Simulation summary

rev-vdW-DF2 gives CH$_{3}$ on Al/Co-terminated CoAl(110) in the presence of preadsorbed cobalt (17.6 × 10¹⁴ atoms/cm²) (in-plane cell area 0.91 nm²) a net Bader charge on the adsorbate of -0.37 e, a work function change on adsorption of -0.39 eV and a highest harmonic wavenumber of the adsorbate of 2846 cm-1.

rev-vdW-DF2 gives the RhCl/Rh(100) adsorption system a net Bader charge on the adsorbate of -0.16 e, a work function change on adsorption (one adsorbate per 1.16 nm²) of 0.42 eV and a highest harmonic wavenumber of the adsorbate of 393 cm-1.

rev-vdW-DF2 gives AlH(CH$_{3}$) adsorbed on Al/Cu-terminated θ-CuAl$_{2}$(101) a net Bader charge on the adsorbate of 0.15 e, a work function change on adsorption (one adsorbate per 1.41 nm²) of -0.14 eV and a highest harmonic wavenumber of the adsorbate of 3021 cm-1.

rev-vdW-DF2 gives cyclo[CH$_{2}$CH$_{2}$CH$_{2}$CH$_{2}$CH$_{2}$CH]* on Si/Ti-terminated Ti$_{5}$Si$_{3}$(0001) (remark: the program warned about an electronic state) a net Bader charge on the adsorbate of -0.61 e, a work function change on adsorption (one adsorbate per 1.44 nm²) of -0.75 eV and a highest harmonic wavenumber of the adsorbate of 2979 cm-1.